First-principles data

The band of the rock of CH3 bonded to Si (mixed with the antisymmetric Si-C stretch of CH3 bonded to Si; the 2nd highest in wavenumber of 3 such; 2 modes per cell) at the reacting site before the step O-SiMe3* + AlMe2(OiPr) → O-AlMe(OiPr)* + SiMe4 (earlier: SiMe3(NMe2) binds at O-H and loses NMe2 as HNMe2) on low-cristobalite SiO2(101) (single-silanol coverage: 4.9 nm⁻²) (1.6 nm² surface cell) was studied in rev-vdW-DF2 (remark: not checked against measurements), where its out-of-plane IR intensity per cell equals 0.2 km/mol.
The band of the antisymmetric Si-Cl stretch of Cl bonded to Si (one mode per cell) at the reacting site after the step N-H* + SiHCl3 → N-SiHCl2* + HCl on β-Si3N4(0001) with 6.0 NH2 and 6.0 NH per nm² (1.5 nm² cell) was studied in rev-vdW-DF2 (remark: not checked against measurements; the product may have lower forms; less sure, as it couples to atoms that were held), where its out-of-plane IR intensity per cell equals 22 km/mol.